When the reaction O-H* + SiH3(NiPr2) → O-SiH3* + HNiPr2 (first ligand exchange) on hydroxylated anatase TiO2(001) surface with a terminal OH density of 4.7 nm⁻² (1.28 nm² cell) is calculated with r2SCAN+rVV10 (remark: the saddle covers only a later part of the step), the ΔE_ZPE for the forward barrier, measured from the beginning of the path is 0.05 eV and the ΔE_ZPE of the TS with respect to the separated reactants is 0.10 eV.

When the reaction Mg(C5H5)2(g) → MgC5H5* + C5H5* (dissociative adsorption; MgC5H5 goes to the Ga atom and C5H5 to the P atom) at two top atoms that face each other across a trough (bare Ga and bare P) on clean (110)-oriented GaP surface (1.25 nm² cell) is calculated with r2SCAN+rVV10 (remark: the saddle covers only part of the step), the zero-point correction to Ea from the adsorbed state is -0.01 eV and the ΔE_ZPE of the TS with respect to the separated reactants is -0.01 eV.

When the reaction GaCl3(g) → GaCl2* + Cl* (dissociative adsorption) at the two atoms of one dimer (bare As and bare As) on clean InAs(001) β2(2×4) (the dimer is a top one, 2.96 nm² cell) is calculated with r2SCAN+rVV10, the zero-point correction to Ea from the adsorbed state is -0.02 eV, the ΔE_ZPE of the TS with respect to the separated reactants is 0.00 eV, the ΔE_ZPE of adsorption, prior to reaction is 0.02 eV and the zero-point vibrational energy (ZPVE) correction to the reaction energy of the product relative to the separated reactants is 0.00 eV.

We ran r2SCAN+rVV10 on the etch step (*Si)2(*SiCl)SiCl + Cl(g) → (*Si)(*SiCl)SiCl2 + *Si• (Cl• breaking the Si-Si back bond; biaxially strained by -2%) on (2×1) Si(100) with Cl on every dimer atom, one each (1.14 nm² cell) (remark: the saddle may be that of another motion) and found that its ZPE(TS) − ZPE(IS), with IS the start of the reaction path is 0.00 eV.

We ran r2SCAN+rVV10 on the etch step (*O)SiF3 + HF(g) + HF(g) → *OH + HF(g) + SiF4(g) (HF breaking the last Si-O back bond, with a second HF as the proton's relay; once the site has reacted with 2 HF) on a-SiO2 with a free-OH surface coverage of 1.4 groups/nm² (at the Si that starts bonded to F at 1.56, F at 1.57, F at 1.58 and O at 1.59 Å, whose 1.59 Å bond breaks, 1.45 nm² cell) (remark: one patch of a glass that a learned potential made; one site of one small amorphous model; the surface is metastable, as it has a lower form) and found that its ZPE(TS) − ZPE(adsorbed reactant) is -0.07 eV, its ΔE_ZPE of the transition state vs. separated reactants is 0.08 eV, its zero-point energy correction to the co-adsorption energy of the two reactant molecules is 0.15 eV and its zero-point correction ΔE_ZPE to the energy of reaction from isolated reactants to isolated products is 0.05 eV.

When the ligand transfer F* + SiFCl3 → Cl* + SiF2Cl2, which hands Cl to a top Li atom (originally bonded to 5 F) on LiF(100) surface (1.18 nm² cell) is calculated with r2SCAN+rVV10 (remark: the saddle may be that of another motion), the zero-point vibrational energy correction to the barrier from the adsorbed state is 0.02 eV and the ZPVE correction to the saddle-point energy relative to isolated reactants is 0.03 eV.

We ran r2SCAN+rVV10 on the etch step (*N)2(*NH)SiF + Cl(g) → (*N)2SiClF + *NH• (Cl• breaking the Si-N back bond (to *NH), from the Si side) on β-Si3N4(0001) slab whose surface carries 6.0 F atoms and 6.0 NH species per nm² (1.50 nm² cell) (remark: the gas has taken charge in one state, which semilocal DFT tends to put too low; the saddle covers only a later part of the step; the saddle may be that of another motion) and found that its zero-point vibrational energy correction to the barrier from the adsorbed state is -0.06 eV.

We ran r2SCAN+rVV10 on the etch step (*Ge)2(*GeH)Si(OH) + HF(g) → (*Ge)(*GeH)SiF(OH) + *GeH (HF breaking the Si-Ge back bond) on Si0.5Ge0.5(100), with OH on each dimer's Si and H on its Ge, on alternate sides of the row (at the Si that starts bonded to O at 1.66, Ge at 2.38, Ge at 2.39 and Ge at 2.46 Å, whose 2.38 Å bond breaks, 1.22 nm² cell) (remark: one random arrangement of the alloy) and found that its ZPE(TS) − ZPE(adsorbed reactant) is -0.16 eV, its ΔE_ZPE of the transition state vs. separated reactants is -0.06 eV, its ΔZPE_ads (before reaction) is 0.1 eV and its change in zero-point energy from the separated reactants to the product is 0.02 eV.

We ran r2SCAN+rVV10 on the reaction GeH4(g) → GeH3* + H* (dissociative adsorption) at two neighbouring top atoms (bare C and bare C) on 4H-SiC(000-1) with H on all other sites (0.98 nm² cell) (remark: its electronic state is in doubt; the saddle covers only part of the step) and found that its zero-point correction to Ea from the adsorbed state is -0.07 eV and its ΔE_ZPE of the TS with respect to the separated reactants is -0.05 eV.

When the reaction H2S(g) → SH* + H* (dissociative adsorption; SH goes to the Ga atom and H to the As atom) at two bonded surface atoms (bare Ga and bare As) on clean GaAs(111)A-2×2 (1.66 nm² cell) is calculated with r2SCAN+rVV10, the zero-point correction to Ea from the adsorbed state is -0.09 eV, the ΔE_ZPE of the TS with respect to the separated reactants is -0.02 eV, the ΔE_ZPE of adsorption, prior to reaction is 0.07 eV and the zero-point vibrational energy (ZPVE) correction to the reaction energy of the product relative to the separated reactants is 0.03 eV.

When the etch step *OH + *OH → *O + H2O(g) (H2O forming from OH and a neighbouring OH; once the site has reacted with 2 HBr) on clean NiO(100) (1.38 nm² cell) is calculated with r2SCAN+rVV10 (remark: no Hubbard U; the initial surface may have a lower form), the zero-point energy correction to the barrier height is -0.01 eV.

When the reaction O-H* + ZrCp(NMe2)3 → O-Zr(C5H5)(NMe2)2* + HNMe2 (first ligand exchange) on a-InGaZnO4 slab with a surface OH concentration of 6.9 per nm² (1.16 nm² cell) is calculated with r2SCAN+rVV10 (remark: one patch of a glass that a learned potential made), the ΔE_ZPE for the forward barrier from the adsorbed state is -0.09 eV, the change in zero-point energy from the separated reactants to the transition state is -0.08 eV, the ΔE_ZPE for reactant adsorption before reaction is 0.01 eV and the ΔZPVE from isolated reactants to isolated products is 0.01 eV.

When the reaction O-H* + AlMe3 → O-AlMe2* + CH4 (first ligand exchange) on chlorinated α-Al2O3(0001) with surface densities of 5.1 nm⁻² terminal Cl and 5.1 nm⁻² bridging OH (1.37 nm² cell) is calculated with r2SCAN+rVV10, the ΔE_ZPE for the forward barrier from the adsorbed state is -0.01 eV, the change in zero-point energy from the separated reactants to the transition state is -0.01 eV, the ΔE_ZPE for reactant adsorption before reaction is -0.01 eV and the ΔZPVE from isolated reactants to isolated products is -0.06 eV.

We ran r2SCAN+rVV10 on the etch step *AlBr + HBr(g) → *AlBr-Br + H (on 1 N), where Br is shared with Al (HBr splitting its H-Br bond; once the site has reacted with 1 HBr) on bare AlN(10-10) (0.93 nm² cell) (remark: the molecule first splits at other atoms) and found that its zero-point correction to the activation barrier (from an intermediate) is -0.01 eV and its ΔE_ZPE of the transition state vs. separated reactants is 0.02 eV.

When the reaction Si3H8(g) → Si2H5* + SiH3* (dissociative adsorption; Si2H5 goes to the Ge atom and SiH3 to the Sn atom) at the two atoms of one dimer (bare Ge and bare Sn) on otherwise hydrogen-covered germanium (001)-(2×1) surface (2.56 nm² cell) is calculated with r2SCAN+rVV10, the zero-point correction to Ea from the adsorbed state is 0.02 eV, the ΔE_ZPE of the TS with respect to the separated reactants is 0.03 eV and the ΔE_ZPE of adsorption, prior to reaction is 0.02 eV.

We ran r2SCAN+rVV10 on the reaction H2(g) + Cl* → H* + HCl(g) (exchange with a surface group; the molecule's H atom bonds to the surface group's Cl atom, and the rest of the molecule stays on the surface) at a surface In atom on otherwise clean InP(110) (a neighbouring P bears H, 1.47 nm² cell) (remark: the saddle covers only part of the step) and found that its ΔE_ZPE for the forward barrier, measured from the beginning of the path is -0.01 eV and its ΔE_ZPE of the TS with respect to the separated reactants is 0.05 eV.

We ran r2SCAN+rVV10 on the reaction InCH3(g) + H* → InH(CH3)* (insertion in a surface bond) at a surface N atom on H-covered GaN(000-1) (H on three top atoms in four, 1.05 nm² cell) and found that its zero-point correction to Ea from the adsorbed state is -0.16 eV, its ΔE_ZPE of the TS with respect to the separated reactants is -0.12 eV, its ΔE_ZPE of adsorption, prior to reaction is 0.05 eV and its zero-point vibrational energy (ZPVE) correction to the reaction energy of the product relative to the separated reactants is -0.06 eV.

We ran r2SCAN+rVV10 on the reaction N-Ta(NtBu)(NEt2)2* + NH2 → N-Ta(NtBu)(NEt2)(NEtCHMe)* + NH3 (hydrogen abstraction by a radical; following N-H* + Ta(NtBu)(NEt2)3 → N-Ta(NtBu)(NEt2)2* + HNEt2; the grafted Ta is bonded to one N of the surface) on θ-TaN(0001) capped by a complete NH layer in place of the next N plane (0.89 nm² cell) and found that its zero-point correction to Ea from the adsorbed state is -0.04 eV.

When the reaction TiCl3* → TiCl2* + Cl* (further dissociation; following TiCl4 → TiCl3* + Cl*; the grafted Ti is bonded to three Al of the surface) on bare Al(111) (1.10 nm² cell) is calculated with r2SCAN+rVV10, the ΔE_ZPE for the forward barrier, measured from the beginning of the path is -0.01 eV and the ZPE contribution to the reaction energy ΔE is 0.00 eV.

When the reaction GeH4(g) → GeH3* + H* (dissociative adsorption; GeH3 goes to the B atom and H to the Ge atom) at the two atoms of one dimer (bare Ge and bare B) on clean germanium (001) surface with a 2×1 reconstruction (2.56 nm² cell) is calculated with r2SCAN+rVV10 (remark: the saddle may be that of another motion), the zero-point correction to Ea from the adsorbed state is -0.02 eV and the ΔE_ZPE of the TS with respect to the separated reactants is -0.01 eV.

When the etch step (*Ge)2(*GeBr)GeBr + H2O(g) → (*Ge)2(*GeBr)Ge(OH) + HBr(g) (H2O replacing Br) on Ge(100)-(2×1), with one Br on each dimer atom (1.28 nm² cell) is calculated with r2SCAN+rVV10, the ZPE(TS) − ZPE(adsorbed reactant) is -0.13 eV, the ΔE_ZPE of the transition state vs. separated reactants is -0.06 eV, the ΔZPE_ads (before reaction) is 0.07 eV and the zero-point correction ΔE_ZPE to the energy of reaction from isolated reactants to isolated products is -0.07 eV.

We ran r2SCAN+rVV10 on the reaction SiCl4 → SiCl3* + Cl* (dissociative adsorption) on clean TiN(100) (1.16 nm² cell) and found that its zero-point correction to Ea from the adsorbed state is -0.08 eV, its ΔE_ZPE of the TS with respect to the separated reactants is -0.06 eV, its ΔE_ZPE of adsorption, prior to reaction is 0.02 eV and its zero-point vibrational energy (ZPVE) correction to the reaction energy of the product relative to the separated reactants is -0.03 eV.

We ran r2SCAN+rVV10 on the reaction ZnEt2 → ZnEt* + Et* (dissociative adsorption) on clean Ta(110) (1.23 nm² cell) and found that its zero-point correction to Ea from the adsorbed state is -0.02 eV, its ΔE_ZPE of the TS with respect to the separated reactants is -0.09 eV, its ΔE_ZPE of adsorption, prior to reaction is -0.07 eV and its zero-point vibrational energy (ZPVE) correction to the reaction energy of the product relative to the separated reactants is -0.06 eV.

When the reaction H2O(g) + H* → OH* + H2(g) (exchange with a surface group; the molecule's H atom bonds to the surface group's H atom, and the rest of the molecule stays on the surface) at a surface In atom on otherwise adsorbate-free InN(10-10) surface (1.61 nm² cell) is calculated with r2SCAN+rVV10, the zero-point correction to Ea from the adsorbed state is -0.11 eV, the ΔE_ZPE of the TS with respect to the separated reactants is -0.01 eV, the ΔE_ZPE of adsorption, prior to reaction is 0.10 eV and the difference in zero-point energy between the separated products and the separated reactants (products minus reactants) is -0.11 eV.

When the reaction O-SnCl3* + H2O → O-SnCl2(OH)* + HCl (co-reactant's ligand exchange; following O-H* + SnCl4 → O-SnCl3* + HCl; the grafted Sn is bonded to one O and one OH of the surface) on rutile SnO2(110), hydroxylated with 4.7 terminal OH/nm² and 4.7 bridging OH/nm² (1.29 nm² cell) is calculated with r2SCAN+rVV10 (remark: sensitive to the slab's thickness), the zero-point correction to Ea from the adsorbed state is -0.15 eV, the ΔE_ZPE of the TS with respect to the separated reactants is -0.02 eV, the ΔE_ZPE of adsorption, prior to reaction is 0.13 eV and the difference in zero-point energy between the separated products and the separated reactants (products minus reactants) is -0.05 eV.

When the etch step *Ga + *OH + HBr(g) → *Ga-Br + H2O(g) (HBr turning OH into H2O; once the site has reacted with 1 HBr) on bare (010) surface of β-Ga2O3 (1.37 nm² cell) is calculated with r2SCAN+rVV10 (remark: the surface is metastable, as it has a lower form), the ZPE(TS) − ZPE(adsorbed reactant) is -0.04 eV, the ΔE_ZPE of the transition state vs. separated reactants is 0.01 eV, the ΔZPE_ads (before reaction) is 0.05 eV and the zero-point correction ΔE_ZPE to the energy of reaction from isolated reactants to isolated products is 0.05 eV.

When the reaction O-H* + La(iPrCp)3 → O-La(iPrCp)2* + iPrCpH (first ligand exchange) on hydroxylated (0001) surface of hexagonal La2O3 with 10.0 OH groups per nm² (1.20 nm² cell) is calculated with r2SCAN+rVV10 (remark: crowded by its periodic images), the zero-point correction to Ea from the adsorbed state is -0.09 eV and the ΔE_ZPE of the TS with respect to the separated reactants is -0.12 eV.

We ran r2SCAN+rVV10 on the reaction C5H5* → C5H4* + H* (ligand's decomposition on a metal; following CpH → C5H5* + H) on bare Cu(111) (0.88 nm² cell) and found that its ΔZPE‡ is -0.20 eV and its ZPE contribution to the reaction energy ΔE is -0.15 eV.

We ran r2SCAN+rVV10 on the reaction H2 → H* + H* (dissociative adsorption) on bare monoclinic-phase HfO2(-111) (1.31 nm² cell) and found that its ΔE_ZPE for the forward barrier from the adsorbed state is -0.01 eV, its change in zero-point energy from the separated reactants to the transition state is 0.10 eV, its ΔE_ZPE for reactant adsorption before reaction is 0.10 eV and its zero-point energy correction to ΔE_rxn (separated reactants → product) is 0.19 eV.